Computed values

alpha-quartz SiO2 (P3221), B on Si's site next to interstitial H, in its lowest form at each charge; HSE06 (remark: the supercell may bias an open shell's anisotropy; not checked against measurements); gradient of formation energy against tensile biaxial strain, (001) plane, charge +1, p-type limit (EF at VBM): 45 meV/%; lowest slope of formation energy vs. tensile strain among defect orientations, uniaxial stress along [100], charge +1, Fermi level at the valence band maximum: 15 meV/%; upper limit over orientations of the formation energy vs. tensile strain slope, uniaxial stress along [100], charge +1, Fermi energy at the valence band edge: 26 meV/%
polar orthorhombic (Pca21) HfO2 with Al on 6.25% of the cation sites and compensating vacancies on 1.56% of the O sites, with the dopants filling adjacent cation planes in turn, normal to the polar phase's b axis, shift-across path via Pbcm (O crosses the cation planes), homogeneous reversal, Hf30Al2O63 cell, zero stress; PBEsol (remark: not checked against measurements); energy barrier for polarization reversal: 174.1 meV per formula unit; total energy change on polarization reversal with the dopant configuration frozen: 0.0 meV per formula unit; ½ΔP on switching, c-axis component: 73.8 μC/cm2
Al in place of one Sc atom in the top plane of the Sc-terminated ScSi(010) surface, axes c < a < b; RPBE on rescaled rev-vdW-DF2 geometries (remark: the same calculation in rev-vdW-DF2 missed its lab check on pure metals; reference state: run without spin, though it may be magnetic); energy change on moving the impurity to this site from an equivalent site 4.8 Å below the surface: -0.51 eV
Co (0001), bare, tricarbonyl(trimethylenemethane)ruthenium adsorbed on a full inhibitor layer of (dimethylamino)trimethylsilane (bound by SiMe3(NMe2) → SiC5H14N* + ½ H2; 2.0 per nm²), less one molecule per cell,, slab cell with a surface area of 1.47 nm²; transition-state theory on optB88-vdW//r2SCAN+rVV10 (remark: not checked against measurements; with estimated vibrations); activation energy of non-dissociative desorption at 250 °C (Arrhenius): 2.95 eV; log10(k_des/s⁻¹) for molecular desorption at 150 °C: -17.0; log10(k_des/s⁻¹) for molecular desorption at 250 °C: -10.2; log10(k_des/s⁻¹) for molecular desorption at 350 °C: -5.7
the gas-phase abstraction SiH3N(CH3)2 + H → SiH2N(CH3)2 + H2; PBE0-D3(BJ)//ωB97X-D3(BJ); molar reaction enthalpy ΔrH at T = 298 K: -63.0 kJ/mol
SiO2 on Si(110), Si atom (bonded to 4 O at 1.57 to 1.81 Å; 0.0 Å from the defect's centre; 4.0 Å into the amorphous SiO2 from the interface) at a Si dangling bond (backed by three O) (charge +1; 4.0 Å into the amorphous SiO2 from the interface) in a stack; HSE06 ΔSCF (remark: atoms' shifts narrowly missed their lab check; one small model of the interface; atoms move off their sites; the frozen core made Si's shifts 12% too large in test molecules; includes this model's interface dipole); Si 2p CLS vs. the average BE inside defect-free Si: 5.21 eV
non-crystalline Si3N4 with 4.3 surface NH2 and 4.3 surface NH per square nanometer, reaction N-H* + PH2(tBu) → N-PH2* + isobutane (PH2(tBu) = (tert-butyl)phosphine), 1.16 nm² supercell, gas pressure 10 Pa; transition-state theory on rev-vdW-DF2//r2SCAN+rVV10 (remark: this method missed its lab check on sticking probabilities; its edge-sharing tetrahedra may be unusually reactive; one patch of a glass that a learned potential made; the slab has a lower form; with estimated vibrations); base-10 logarithm of the unimolecular rate constant from the adsorbed state in s⁻¹ at 250 °C: -13.8
monoclinic HfO2, Hf_i, net magnetization 0 μB (q = 0), 1 μB (q = -1); HSE06 (remark: from an extrapolated curve; such values missed their lab check); reorganisation energy λ for q = -1, starting at the q = 0 equilibrium geometry: 0.86 eV; Huang–Rhys factor for lattice relaxation after the charge-state change 0 → -1, evaluated in charge state -1: 38